crystal, space group, theory, result
nitrate of potash-IV, -, r²SCAN, rms vibrational amplitude of potassium along a single axis at T = 0 K 0.067 angstrom; rms vibrational amplitude of nitrogen along a single axis at T = 0 K 0.064 angstrom; rms vibrational amplitude of oxygen along a single axis at T = 0 K 0.086 angstrom
K2HI, Pnma, r2SCAN+rVV10, rms vibrational amplitude of potassium along a single axis at T = 0 K 0.070 angstrom; rms vibrational amplitude of hydrogen along a single axis at T = 0 K 0.169 angstrom; rms vibrational amplitude of iodine along a single axis at T = 0 K 0.053 angstrom
Sc7BCl12, R3, r²SCAN, rms vibrational amplitude of scandium along a single axis at T = 0 K 0.047 angstrom; rms vibrational amplitude of boron along a single axis at T = 0 K 0.061 angstrom; rms vibrational amplitude of chlorine along a single axis at T = 0 K 0.057 angstrom
bismuth tellurium iodide, P3m1, r2SCAN+rVV10, rms vibrational amplitude of bismuth along a single axis at T = 0 K 0.039 angstrom; rms vibrational amplitude of tellurium along a single axis at T = 0 K 0.043 angstrom; rms vibrational amplitude of iodine along a single axis at T = 0 K 0.047 angstrom
nickel, -, r²SCAN, rms vibrational amplitude of nickel along a single axis at T = 0 K 0.039 angstrom
ZnAlF5·2H2O, Imma, r²SCAN, rms vibrational amplitude of zinc along a single axis at T = 0 K 0.044 angstrom; rms vibrational amplitude of aluminum along a single axis at T = 0 K 0.044 angstrom; rms vibrational amplitude of oxygen along a single axis at T = 0 K 0.079 angstrom; rms vibrational amplitude of hydrogen along a single axis at T = 0 K 0.149 angstrom; rms vibrational amplitude of fluorine along a single axis at T = 0 K 0.062 angstrom
SmRhSn, P-62m, r²SCAN, rms vibrational amplitude of samarium along a single axis at T = 0 K 0.036 angstrom; rms vibrational amplitude of rhodium along a single axis at T = 0 K 0.040 angstrom; rms vibrational amplitude of tin along a single axis at T = 0 K 0.037 angstrom
Ti2CaSrN4, P4mm, r²SCAN, rms vibrational amplitude of strontium along a single axis at T = 0 K 0.039 angstrom; rms vibrational amplitude of calcium along a single axis at T = 0 K 0.054 angstrom; rms vibrational amplitude of titanium along a single axis at T = 0 K 0.036 angstrom; rms vibrational amplitude of nitrogen along a single axis at T = 0 K 0.060 angstrom
germanium disulphide, I-42d, r²SCAN, rms vibrational amplitude of germanium along a single axis at T = 0 K 0.043 angstrom; rms vibrational amplitude of sulfur along a single axis at T = 0 K 0.057 angstrom
GeSiO4, P3_121, r²SCAN, rms vibrational amplitude of germanium along a single axis at T = 0 K 0.037 angstrom; rms vibrational amplitude of silicon along a single axis at T = 0 K 0.043 angstrom; rms vibrational amplitude of oxygen along a single axis at T = 0 K 0.060 angstrom
VCr3Mg2S8, R-3m, r²SCAN, rms vibrational amplitude of magnesium along a single axis at T = 0 K 0.056 angstrom; rms vibrational amplitude of chromium along a single axis at T = 0 K 0.042 angstrom; rms vibrational amplitude of vanadium along a single axis at T = 0 K 0.045 angstrom; rms vibrational amplitude of sulfur along a single axis at T = 0 K 0.050 angstrom
Mn5MgO8, I-4m2, r2SCAN+U, rms vibrational amplitude of magnesium along a single axis at T = 0 K 0.050 angstrom; rms vibrational amplitude of manganese along a single axis at T = 0 K 0.040 angstrom; rms vibrational amplitude of oxygen along a single axis at T = 0 K 0.054 angstrom
CuZr3, P4/mmm, r²SCAN, rms vibrational amplitude of zirconium along a single axis at T = 0 K 0.039 angstrom; rms vibrational amplitude of copper along a single axis at T = 0 K 0.053 angstrom
indium(II) telluride, R-3m, r2SCAN+rVV10, rms vibrational amplitude of indium along a single axis at T = 0 K 0.046 angstrom; rms vibrational amplitude of tellurium along a single axis at T = 0 K 0.044 angstrom
Bi2AcK3S6, C2/m, r2SCAN+rVV10, rms vibrational amplitude of potassium along a single axis at T = 0 K 0.062 angstrom; rms vibrational amplitude of bismuth along a single axis at T = 0 K 0.037 angstrom; rms vibrational amplitude of actinium along a single axis at T = 0 K 0.034 angstrom; rms vibrational amplitude of sulfur along a single axis at T = 0 K 0.056 angstrom
AlSnO4B, Pnma, r²SCAN, rms vibrational amplitude of aluminum along a single axis at T = 0 K 0.043 angstrom; rms vibrational amplitude of tin along a single axis at T = 0 K 0.035 angstrom; rms vibrational amplitude of boron along a single axis at T = 0 K 0.051 angstrom; rms vibrational amplitude of oxygen along a single axis at T = 0 K 0.052 angstrom